O vacancy in the near-interface region of SiO2 on strained Si0.5Ge0.5(001) (matched to Si), 2-coordinated site (all Si) in amorphous SiO2, 0.7 Å away from interface 2 | HISS (remark: one site in one model; one charge is only metastable; includes a wider rearrangement of the stack; the carrier is trapped on other atoms nearby; the same calculation in HSE06 missed its lab check) | trap energy E_T − E_V for the 0/-1 transition, with respect to the Si0.5Ge0.5 valence band: 2.61 eV